Computed values

crystal	space group	system	functional	remark	result
a single Ag adatom at an A step (with a square microfacet) of Co(0001)	-	-	r²SCAN+rVV10	-	energy at the step's foot relative to the terrace -0.408 eV
native copper oxide modeled as Cu₂O(100) with 5.6 bridging OH nm⁻²	-	bis(cyclopentadienyl)cobalt adsorbed, A = 1.43 nm² per cell	r²SCAN+rVV10	-	change in the cell's dipole moment on adsorption (positive if its positive end points outward) 0.21 e Å; zero-point correction to the adsorption energy 0.03 eV; harmonic entropy of adsorption (250 °C, 1 bar) -170 J/(mol K)
substitutional fluorine impurity (F_O) in amorphous In-Ga-Zn-O of composition In:Ga:Zn = 1:3:6	-	O site with original O–Zn bond lengths of 1.93, 1.98, 2.00 and 2.11 Å, E_F at the CBM, referenced to ½F₂ and ½O₂	HSE06 (relaxed in HSE06)	a learned potential made the glass; not checked against measurements; one site in one model	formation energy (charge +1) -0.58 eV; formation energy (charge -1) 0.49 eV
SiI₄ adspecies on the Si termination of TaSi₂(101̄2)	-	-	RPBE//rev-vdW-DF2	the same calculation in rev-vdW-DF2 missed its lab check; some starts fell apart, so it may be short-lived	adsorption energy (negative if bound) 0.40 eV; formation energy (against HI(g), SiH4(g) and H2(g)) -1.92 eV
single S-for-Ir substitution in the uppermost atomic plane of Ir(111)	-	S displaced from the lattice site after relaxation	r²SCAN+rVV10 on rescaled rev-vdW-DF2 geometries	the same calculation in rev-vdW-DF2 missed its lab check on pure metals	substitution energy (S taken from gaseous H2S minus H2, Ir returned to solid Ir) -0.26 eV; segregation energy (from the like site 4.4 Å deep, negative if this site is favored) -2.90 eV
gas-phase oxidative addition Ru(C2H5)Cp(CO) + HCl → RuH(C2H5)CpCl(CO)	-	-	ωB97M-V//ωB97X-D3(BJ)	this method missed its lab check on transition metals' reaction enthalpies; a species has a lower, rearranged form	reaction enthalpy at 298 K -36.8 kJ/mol; Gibbs energy of reaction at 100 °C and 1 bar 17.9 kJ/mol; Gibbs energy of reaction at 200 °C and 1 bar 32.7 kJ/mol; Gibbs energy of reaction at 300 °C and 1 bar 47.5 kJ/mol; Gibbs energy of reaction at 400 °C and 1 bar 62.1 kJ/mol
β-Ga₂O₃ (C2/m) with substitutional Ta_Ga at a concentration of 1.6×10²¹ cm⁻³ (4.17% of Ga sites)	-	neutral dopants periodically arranged on sites with 6-fold oxygen coordination, undoped lattice constants from r2SCAN, SOC omitted	TASK on r²SCAN geometries	not checked against measurements; dopant states pin the Fermi level, so the carrier count is an estimate	magnetic moment per dopant 1.2 μB; magnetic moment on Ta 0.92 μB; magnetic moment on Ta's neighbors -0.08 μB
epsilon-NiIn	P6/mmm	-	r²SCAN + spin-orbit coupling + Boltzmann transport	the same calculation in r2SCAN missed its lab check	electron mean free path at 295 K, as ρλ over the phonon-limited resistivity (along a) 13.0 nm; electron mean free path at 295 K, as ρλ over the phonon-limited resistivity (along c) 17.1 nm; current-weighted electron mean free path at 295 K (along a) 15.9 nm; current-weighted electron mean free path at 295 K (along c) 18.5 nm
Al-adatom-stabilized clean AlN(0001̄)-(2×2) surface	-	neutral In atom on Al's site, A = 1.00 nm² per surface cell	HSE06-D3(BJ)//r²SCAN+rVV10	r2SCAN+rVV10 missed its lab check	segregation energy from the sixth atomic layer to an adatom's place (negative if favourable) -1.26 eV; segregation energy from the sixth atomic layer to the second atomic layer (negative if favourable) -1.31 eV; segregation energy from the sixth atomic layer to the fourth atomic layer (negative if favourable) -0.04 eV
amorphous Ga₂O₃	-	Ga atom (bonded to 4 O; 3.18 Å from the defect) at interstitial H (charge -1; as H on metal; nearest metals Ga at 1.6 Å, Ga at 2.2 Å, Ga at 2.5 Å, Ga at 2.6 Å and Ga at 3.2 Å)	LAK on r²SCAN geometries	such values missed their lab check; a learned potential made the glass; usually not the lowest form at this charge; includes a lasting rearrangement of the glass; the sign means little, as η is near 1	quadrupole coupling C_Q of ⁷¹Ga -30.3 MHz
amorphous In-Ga oxide (In:Ga = 3:1)	-	O atom (bonded to 3 In; 2.81 Å from the defect) at interstitial H (charge -1; as H on metal; nearest metals In at 1.8 Å, In at 1.9 Å, Ga at 2.8 Å, Ga at 3.2 Å and In at 3.5 Å)	DFT-r2SCAN	such values missed their lab check; a learned potential made the glass; usually not the lowest form at this charge	quadrupole coupling C_Q of ¹⁷O 5.38 MHz; field-gradient asymmetry η 0.29
charge-compensated La/Y co-doped polar orthorhombic Hf₀.₅Zr₀.₅O₂ (Pca2_1) with La on 6.25% and Y on 6.25% of cation sites and vacancies on 3.12% of O sites	-	fully relaxed, one Hf₁₄Zr₁₄La₂Y₂O₆₂ SQS, uniform switching through the tetragonal P4_2/nmc structure	r²SCAN+rVV10	not checked against measurements; the tetragonal structure is distorted; the reversed state isn't stable	barrier to reach the tetragonal phase 28.1 meV per formula unit
wurtzite-type GaN with zinc substituted on 8.33% and zirconium on 8.33% of the cation sites	-	(0001) film, 0% biaxial strain, one Ga₄₀Zn₄Zr₄N₄₈ SQS, single-domain	r²SCAN+rVV10	not checked against measurements	elastic constant C11 326 GPa; elastic constant C12 139 GPa; elastic constant C13 108 GPa; elastic constant C33 335 GPa; elastic constant C44 84 GPa
gas-phase ion-pair formation e⁻ + InF3(PMe3) → InF2(PMe3)⁺ + F⁻ + e⁻	-	-	B2GP-PLYP-D3(BJ)//ωB97X-D3(BJ)	not checked against measurements	thermochemical threshold energy at 0 K 8.04 eV
the B20 CoSi(001) / 4 atomic planes of hcp Ru(0001) / B20 CoSi(001) junction	-	listed from the bottom up, matched at 5:15:5 surface cells, strained by up to 1.7%, each crystal's close-packed rows turned from the last one's by 3° then 3°	r²SCAN + Landauer transport	this method missed its lab check on sharp joins of pure metals; an idealized interface; sensitive to the cell, as the crystal has few channels	specific resistance 49.9 fΩ m²; mean electron reflection probability 76.5 %; Landauer conductance per area 0.01533 ×10¹⁵ S/m²
surface reaction CH₃C(ads) + O(ads) → CH₂C(ads) + OH(ads) on Mo(111)	-	-	harmonic transition-state theory on r²SCAN+rVV10//rev-vdW-DF2	the same calculation in rev-vdW-DF2 missed its lab check on barriers	log10 of the forward rate constant in s⁻¹ (200 °C, per site at unit coverages) 3.6; log10 of the forward rate constant in s⁻¹ (300 °C, per site at unit coverages) 5.2; log10 of the forward rate constant in s⁻¹ (400 °C, per site at unit coverages) 6.3; log10 of the backward rate constant in s⁻¹ (300 °C, per site at unit coverages) 7.5
4H-SiC	-	Er_Si center, 4H polytype, quasicubic silicon site, -1 charge state, defect density 1 × 10²⁰ cm⁻³, without phonon-electron scattering, orientational average	PBEsol (partly with r²SCAN force constants) + T-matrix and Boltzmann transport	the same calculation in r2SCAN missed its lab check on dopants that give free carriers; the defect's scattering is probably a little low; from a small supercell, whose images affect the defect strongly	lattice thermal conductivity at 200 K 165 W/(m K); lattice thermal conductivity at 400 K 103 W/(m K); lattice thermal conductivity at 600 K 76.8 W/(m K)
diamond-cubic Ge	Fd-3m	vacancy of Ge next to interstitial O, in its lowest form at each charge	DFT-r2SCAN	-	relaxation volume (charge 0) -12.6 Å³; slope of the formation energy with tensile biaxial strain in the (001) plane (charge 0, minimum over orientations) -7 meV/%; slope of the formation energy with tensile biaxial strain in the (001) plane (charge 0, maximum over orientations) 235 meV/%; slope of the formation energy with tensile strain under uniaxial stress along [110] (charge 0, minimum over orientations) -3 meV/%; slope of the formation energy with tensile strain under uniaxial stress along [110] (charge 0, maximum over orientations) 116 meV/%
amorphous Al₂O₃ surface with an OH density of 7.2 nm⁻²	-	reaction InMe3 → InC2H6* + CH3* (InMe3 = trimethylindium), A = 1.11 nm² per cell	HSE06-D3(BJ)//r²SCAN+rVV10	r2SCAN+rVV10 missed its lab check on barriers; one patch of a glass that a learned potential made; the slab has a lower form	transition-state energy (relative to the separated reactants) -0.93 eV
Ni2ScAl	Fm-3m	-	RPBE + Boltzmann transport with electron-phonon scattering	the same calculation in r2SCAN missed its lab check	phonon-limited resistivity at 295 K 14.1 μΩ cm; electron mean free path at 295 K, as ρλ over the phonon-limited resistivity 6.48 nm
(111) face of TiN with a complete fluorine adlayer in the bulk-continuation nitrogen sites	-	reaction Mo(CO)6 → Mo(CO)5* + CO, A = 0.93 nm² per cell	optB88-vdW//r²SCAN+rVV10	not checked against measurements	reaction energy (from the separated reactants to the adsorbed products) 0.59 eV; reaction energy (from the separated reactants to the separated products) 0.82 eV; desorption energy of the gaseous product 0.23 eV
the hcp Ru(0001) / FeB-type HfSi(010) junction	-	listed from the bottom up, matched at 12:2 surface cells, strained by up to 1.7%, each crystal's close-packed rows turned from the last one's by 1°	DFT-r2SCAN	an idealized interface	interlayer spacing (between the lower Ru and the upper HfSi) 2.19 Å; shortest Ru-Si distance (between the lower Ru and the upper HfSi) 2.40 Å; shortest Ru-Hf distance (between the lower Ru and the upper HfSi) 2.53 Å
SiO₂/4H-SiC(112̄0) system with nitrogen incorporation	-	N atom (bonded to 3 Si at 1.74 to 1.76 Å; 0.9 Å into the 4H-SiC from the interface) in a stack	r²SCAN ΔSCF on HSE06 geometries	atoms' shifts narrowly missed their lab check; one small model of the interface	core-level N 1s binding energy (from the valence band maximum of 4H-SiC, calibrated to one measured line) 396.41 eV
Al atom inserted into amorphous Ta₅₀N₃₂O₁₈	-	initially placed in the largest voids and relaxed, averaged over sites	DFT-r2SCAN	not checked against measurements; a learned potential made the glass; the glass settled further at some sites	solution energy (against bulk Al) -0.21 eV